Relaxed structures from a DFT study of the aqueous cleavage of the Si-O bond of Si-OH at a bridgehead of the cage Si(OSiH2O)3SiH (a cluster model of SiO2) by water (helped by H3PO4); 3 further explicit waters

They can include metastable forms and fragments. Learned potentials proposed many of the starting structures.

The reactants' complex (19 H, 15 O, 1 P and 5 Si atoms, singlet), relaxed in B3LYP-D4 in a continuum of water:
40
pbc="F F F"
O -2.569 2.494 0.672
Si -1.658 1.67 1.768
O -1.279 0.202 1.141
Si -1.443 -0.853 -0.088
O -0.579 -2.193 0.18
O -3.013 -1.268 -0.204
Si -4.527 -0.633 -0.31
O -4.403 0.991 -0.526
Si -3.448 2.305 -0.692
O -2.431 2.065 -1.947
Si -1.342 1.014 -2.592
O -0.977 -0.124 -1.467
O 2.452 -0.087 -2.083
O 2.017 0.171 1.653
P 2.629 -1.221 1.266
O 2.454 -2.115 2.532
O 4.184 -1.094 1.161
O 2.003 -1.78 0.02
O 4.976 0.034 -1.02
O 1.532 1.774 -0.306
O 0.024 -2.933 2.837
H -0.426 2.433 2.027
H -2.453 1.465 2.994
H 0.416 -2.104 0.068
H -5.207 -1.225 -1.476
H -5.248 -0.891 0.95
H -4.261 3.494 -0.93
H -0.121 1.751 -2.954
H -1.958 0.353 -3.759
H 2.195 -0.815 -1.469
H 2.136 -0.336 -2.964
H 1.823 0.818 0.884
H 1.494 -2.431 2.701
H 4.527 -0.629 0.314
H 4.142 0.067 -1.55
H 5.233 0.96 -0.886
H 2.118 2.546 -0.285
H 1.823 1.243 -1.085
H -0.364 -2.73 1.958
H -0.474 -2.39 3.468

The products' complex (19 H, 15 O, 1 P and 5 Si atoms, singlet), relaxed in B3LYP-D4 in a continuum of water:
40
pbc="F F F"
O 0.533 1.148 -3.833
Si -0.544 2.164 -3.124
O -0.768 1.678 -1.555
Si 0.178 1.17 -0.31
O -3.265 0.337 -0.97
O 0.295 -0.45 -0.412
Si 0.385 -1.668 -1.516
O 1.321 -1.152 -2.772
Si 1.819 0.167 -3.592
O 2.923 0.967 -2.69
Si 3.13 1.632 -1.199
O 1.647 1.837 -0.516
O -1.65 -3.333 0.61
O -0.082 -1.497 4.7
P 0.046 -1.286 3.111
O -1.061 -0.337 2.671
O 0.079 -2.653 2.513
O 1.451 -0.595 2.869
O -0.458 1.627 1.097
O 1.506 2.034 3.098
O -2.899 -1.181 1.102
H -1.84 2.052 -3.81
H 0.001 3.534 -3.134
H -2.492 0.876 -1.228
H 1.044 -2.823 -0.892
H -0.96 -1.966 -2.036
H 2.405 -0.22 -4.872
H 3.757 2.955 -1.347
H 3.931 0.713 -0.369
H -2.485 -2.084 0.814
H -2.122 -4.14 0.865
H -0.193 -0.673 5.205
H -3.45 -0.22 -1.743
H -0.972 -3.172 1.326
H -0.728 0.894 1.737
H 1.494 0.403 2.999
H 2.347 2.414 2.8
H 0.871 2.215 2.375
H -2.994 -0.578 0.285
H -2.201 -0.787 1.743

The products' complex (19 H, 15 O, 1 P and 5 Si atoms, singlet), relaxed in B3LYP-D4 in a continuum of water:
40
pbc="F F F"
O 0.829 1.789 -2.83
Si -0.152 0.562 -2.322
O 0.291 0.195 -0.763
Si 0.641 1.05 0.594
O -3.148 -0.074 0.308
O 2.207 1.473 0.567
Si 3.43 2.086 -0.346
O 2.783 3.022 -1.534
Si 1.418 3.25 -2.403
O 0.313 4.003 -1.461
Si -0.445 3.92 -0.003
O -0.28 2.39 0.58
O 0.409 0.154 1.918
O -0.524 -3.432 2.734
P -1.675 -3.007 1.754
O -1.755 -1.436 1.933
O -1.196 -3.291 0.279
O -2.94 -3.713 2.042
O 1.774 -2.22 2.33
O 1.16 -2.546 -0.36
O -2.278 -1.594 -1.729
H 0.116 -0.604 -3.17
H -1.536 1.058 -2.352
H -2.953 -0.563 -0.535
H 4.178 0.971 -0.958
H 4.276 2.931 0.513
H 1.707 4.059 -3.583
H -1.878 4.194 -0.194
H 0.196 4.867 0.928
H 1.533 -1.268 2.348
H -0.405 -0.409 1.983
H 0.375 -2.986 2.614
H -2.386 -0.913 1.299
H -1.975 -2.32 -1.147
H 1.608 -2.495 0.513
H 2.513 -2.337 2.947
H 0.995 -1.615 -0.605
H -0.234 -3.005 0.033
H -2.886 -2.006 -2.362
H -4.107 -0.141 0.437

An intermediate (19 H, 15 O, 1 P and 5 Si atoms, singlet), relaxed in B3LYP-D4 in a continuum of water:
40
pbc="F F F"
O 2.326 -3.563 -0.004
Si 2.899 -2.063 0.411
O 2.098 -0.926 -0.419
Si 0.494 -0.313 -0.612
O 0.962 1.254 -0.275
O 0.316 -0.87 -2.163
Si 1.067 -1.967 -3.117
O 1.1 -3.435 -2.369
Si 1.096 -4.154 -0.902
O -0.321 -3.82 -0.153
Si -1.083 -2.619 0.672
O -0.149 -1.266 0.616
O -0.187 3.6 -0.881
O -0.31 2.328 2.768
P -1.699 2.583 2.113
O -2.608 3.007 3.343
O -1.567 3.898 1.277
O -2.248 1.421 1.361
O 0.386 -0.107 3.107
O -1.257 0.382 -0.815
O -1.614 2.154 -2.738
H 4.329 -2.011 0.045
H 2.724 -1.913 1.873
H 1.908 1.328 -0.074
H 0.269 -2.107 -4.348
H 2.454 -1.557 -3.417
H 1.236 -5.599 -1.062
H -2.393 -2.391 0.034
H -1.212 -2.999 2.09
H 0.48 4.286 -1.042
H 0.312 2.762 -0.679
H -0.031 1.348 2.911
H -3.545 3.164 3.13
H -1.024 3.819 0.414
H 1.337 -0.198 3.28
H 0.234 -0.572 2.255
H -1.643 0.806 0.011
H -1.421 1.011 -1.58
H -1.178 2.876 -2.23
H -2.539 2.428 -2.833

An intermediate (19 H, 15 O, 1 P and 5 Si atoms, singlet), relaxed in B3LYP-D4 in a continuum of water:
40
pbc="F F F"
O -3.439 0.475 -0.975
Si -1.899 0.638 -1.529
O -0.866 -0.022 -0.429
Si -0.476 0.367 1.188
O 0.968 -0.278 1.768
O -1.551 1.418 1.929
Si -3.021 1.346 2.638
O -4.141 0.763 1.576
Si -4.278 -0.195 0.261
O -3.659 -1.667 0.597
Si -2.269 -2.253 1.292
O -1.347 -1.031 1.808
O 0.478 1.793 0.689
O 3.202 -1.658 -1.499
P 1.866 -1.464 -2.272
O 1.622 -0.097 -2.812
O 2.038 -2.573 -3.384
O 0.686 -1.957 -1.356
O 4.262 1.915 -0.45
O 1.831 2.035 -1.349
O 3.43 -0.402 0.729
H -1.745 -0.12 -2.782
H -1.63 2.078 -1.705
H 0.083 -1.234 -1.017
H -3.418 2.724 2.984
H -3.01 0.482 3.836
H -5.685 -0.313 -0.116
H -1.596 -3.084 0.27
H -2.668 -3.081 2.45
H 1.224 1.899 -0.461
H -0.027 2.613 0.779
H 4.478 2.621 0.178
H 1.734 1.21 -1.926
H 1.315 -2.613 -4.036
H 4.093 1.11 0.098
H 0.834 -1.157 2.155
H 2.523 -0.305 1.134
H 2.798 2.06 -1.037
H 3.292 -1.166 -0.603
H 3.968 -0.88 1.379
